A Cu substitutional on Mg (Cu_Mg) in spinel MgRh₂O₄ (1 in every 8 substituted) was studied in B3LYP (remark: doubtful: the step to a band edge, which was taken from another method's bands, may not hold here), where its computed gap between filled and empty levels equals 1.115 eV.

A Sb substitutional on Te (Sb_Te) (site 2 of 3) in Hg₂Zn₄Se₃Te₃ [P3m1, #156] (1 in every 9 substituted) was studied in PBE+D3, where its computed gap between filled and empty levels equals 0.000 eV.